According to MACE-MPA-0 (machine-learned potential), CdHgSSe (P3m1) has a wavenumber of the lowest-lying optical phonon at the Brillouin zone centre (negative if imaginary) of 30.72 1/cm.
At the r2SCAN level, the lutetium yttrium aluminum oxide LuYAl2O6 (Imm2) (lattice fixed to that of LaYAl2O6) shows a wavenumber of the lowest-lying optical phonon at the Brillouin zone centre (negative if imaginary) of 54.09 1/cm, a mean clamped-ion dielectric constant of 3.915 and an orientationally averaged refractive index in the long-wavelength limit of 1.979.
According to SevenNet-l3i5 (machine-learned potential), RuCuAl4 intermetallic (Cmmm) has a wavenumber of the lowest-lying optical phonon at the Brillouin zone centre (negative if imaginary) of -83.33 1/cm.
At the PBEsol level, SrSc2TiO6 (R32) shows a wavenumber of the lowest-lying optical phonon at the Brillouin zone centre (negative if imaginary) of -292.3 1/cm.
At the MACE-MPA-0 (machine-learned potential) level, the indium gallium oxide InGaO3 (R3c) shows a wavenumber of the lowest-lying optical phonon at the Brillouin zone centre (negative if imaginary) of 127.3 1/cm.
According to LDA, the lead germanide PbGe3 (R3m) has a wavenumber of the lowest-lying optical phonon at the Brillouin zone centre (negative if imaginary) of 44.08 1/cm.
At the PET-MAD-S 1.6 (machine-learned potential) level, the tin lead silicide SnPbSi (P3m1) (remark: doubtful: it relaxed to a cell whose proportions differ from the given one's by over 8%) shows a wavenumber of the lowest-lying optical phonon at the Brillouin zone centre (negative if imaginary) of 19.09 1/cm.
At the PBEsol level, the gallium aluminum nitride GaAlN2 (R3m) ((11-20) plane strained biaxially by +3%, remaining dimensions unchanged) shows a wavenumber of the lowest-lying optical phonon at the Brillouin zone centre (negative if imaginary) of 176.9 1/cm.
According to Stillinger-Weber (force field), the mercury zinc sulfide Hg4ZnS5 (R3m) has a wavenumber of the lowest-lying optical phonon at the Brillouin zone centre (negative if imaginary) of 32.65 1/cm.
According to PBEsol, the titanium zirconium nitride TiZrN2 (P4/mmm) has a wavenumber of the lowest-lying optical phonon at the Brillouin zone centre (negative if imaginary) of 226.0 1/cm.
According to PET-OMAD-S (machine-learned potential), GeBi2SeTe3 (Imm2) has a wavenumber of the lowest-lying optical phonon at the Brillouin zone centre (negative if imaginary) of -106.3 1/cm.
According to PBEsol, RbSbF6 (R-3) has a wavenumber of the lowest-lying optical phonon at the Brillouin zone centre (negative if imaginary) of 51.56 1/cm, a mean clamped-ion dielectric constant of 2.055, an orientationally averaged refractive index in the long-wavelength limit of 1.433 and a double refraction (n_e − n_o) of 0.013.